Simulation summary

compound  symmetry  system  method  remark  result
Zr3PtN (110)  No. 63  9.6 Å film  DFT (r2SCAN)  -  average nearest-neighbor distance ⟨dNN⟩ 2.306 angstrom; distance between the top and bottom atomic planes of the slab 8.519 angstrom; minimum distance between any two atoms 2.066 angstrom
HfTaAu (100)  No. 129  6.9 Å film  optB88-vdW  -  electronic DOS in a window of about ±0.2 eV centered on the Fermi energy 1.108 states/eV per atom
BaPt4In6  No. 187  neutral indium-site vacancy (12-fold site), 33-atom cell, from the pure elements  optB88-vdW  doubtful: it includes the strain energy of another functional's geometry  E_form 1.30 eV
tungsten hemicarbide (W2C)  -  (11-20)-oriented film, about 10 Å thick  hybrid DFT (HSE06)  -  vacuum work function 3.72 eV
Hg3STe2  I-4m2  -  Stillinger-Weber (force field)  -  elastic stiffness c44 20.20 GPa; Poisson's ratio νH in the Hill approximation 0.351; aggregate compressional wave velocity VP 2.958 km s⁻¹; isotropic aggregate VS 1.418 km s⁻¹; Debye temperature ΘD from the average sound velocity 151.8 K
PrCoGe3  I4mm  -  DFT (PBEsol)  -  electronic DOS in a window of about ±0.2 eV centered on the Fermi energy 1.857 states/eV per atom; spin polarisation of the electronic states near the Fermi level 80.31 %; largest atomic spin magnetic moment 1.997 μ_B
ScCu4In3O8  No. 10  neutral antisite scandium on the copper sublattice (site 2 of 2), 32-atom cell, from the pure elements  DFT (r2SCAN)  -  E_form -1.42 eV
Zr2CoNiSb2  No. 122  -  MACE-MPA-0 (machine-learned potential)  -  bulk elastic modulus 166 GPa
AgIn2Po3At  P1  Te substituting for At, 1 in 4  hybrid DFT (HSE06)  -  computed widest gap in the density of states around EF 0.437 eV; computed energy separation between the highest filled and lowest empty states 0.000 eV
hexagonal YGaO3  No. 185  tantalum incorporated on the gallium sublattice, 1 in 6  hybrid DFT (HSE06)  -  cell parameter a 6.187 angstrom; c-axis lattice parameter 11.46 angstrom; doped-site bond distance d_avg, averaged over the 5 nearest neighbours 1.941 angstrom; change in average atomic volume 3.028 %
La4PtZn3  P4/mmm  -  r2SCAN+rVV10  -  electronic DOS in a window of about ±0.4 eV centered on the Fermi energy 0.825 states/eV per atom
HfZr2Ti5N8  R3m  -  DFT (PBEsol)  -  ΔEf -1.88 eV per atom
YSi3  No. 139  manganese incorporated on the yttrium sublattice (17-fold site), 1 in 8  DFT (r2SCAN)  -  electronic DOS in a window of about ±0.4 eV centered on the Fermi energy 0.346 states/eV per atom; spin polarisation of the electronic states near the Fermi level -2.48 %; cell spin magnetic moment 4.035 μ_B; largest atomic spin magnetic moment 4.071 μ_B
Fe5Ni  No. 12  -  PBEsol+SOC  not the ground state  total magnetic moment per atom 0.41 Bohr magnetons per atom
Ca3SbBr3  Pm-3m  neutral Sb-on-Br antisite, 28-atom cell  DFT (r2SCAN)  -  cell spin magnetic moment 2 μ_B
Mg14YSn  No. 38  neutral magnesium-site vacancy (site 4 of 7), 32-atom cell  hybrid DFT (HSE06)  -  electronic DOS in a window of about ±0.4 eV centered on the Fermi energy 0.385 states/eV per atom
AgZn2AlS4  No. 121  -  PET-OMat-S (machine-learned potential)  -  modulus of rigidity (Hill average) 26.80 GPa; polycrystalline Young's modulus (Hill) 70.95 GPa; elastic stiffness c11 90.08 GPa; elastic stiffness c12 56.85 GPa; elastic stiffness c13 55.47 GPa; elastic stiffness c33 87.33 GPa
Pb2SnSSe2  Imm2  (100) surface, 8.5 Å film  MS-PBEl  -  electron affinity (EA) 3.34 eV
TaIrO4 (100)  No. 12  11.9 Å film  hybrid DFT (HSE06)  -  computed lowest direct band-gap energy E_dir 2.654 eV
ordered Mg0.2Zn0.8  No. 12  neutral antisite zinc on the magnesium sublattice, 30-atom cell, Zn-rich  r2SCAN+D3(BJ)-ATM  -  E_form 0.26 eV
Sc2HfNbGe2  No. 115  -  MACE-MPA-0 (machine-learned potential)  -  volume per atom 19.7 Å^3/atom
Pt5Cu3  R-3m  -  DFT (r2SCAN)  -  volume per atom 14.1 Å^3/atom
RaCd2P2  P-3m1  (11-20) surface, 8.8 Å film  r2SCAN+SOC  -  ionization potential 3.87 eV
CdRhF6  R-3  neutral O interstitial, 32-atom cell, from the pure elements  hybrid DFT (HSE06)  doubtful: it includes the strain energy of another functional's geometry  E_form 2.11 eV